Calculated properties

CuMn3O4 [C2/m, no. 12]
functional: r²SCAN+U
shear modulus G: 41 GPa
Young's modulus E: 112 GPa

Re2Si [Pnma, no. 62]
functional: DFT (r2SCAN)
shear modulus G: 180 GPa
Young's modulus E: 454 GPa